amorphous InGaZnO4 (cooled at 270 K/ps), O atom (bonded to 2 In, 1 Ga and 1 Zn; 2.80 Å from the defect) at an O vacancy holding one H (charge -1; as H on metal; the missing O was bonded to 2 In and 2 Zn; nearest metals Zn at 1.9 Å, In at 2.0 Å, In at 2.5 Å, Zn at 2.8 Å and In at 3.5 Å); r²SCAN (remark: such values missed their lab check; a learned potential made the glass; metals trap two of the electrons, and in HSE06 such forms are almost never as stable as charge +1; includes a lasting rearrangement of the glass; the sign means little, as η is near 1); ¹⁷O C_Q: 2.55 MHz; electric field gradient asymmetry parameter: 0.97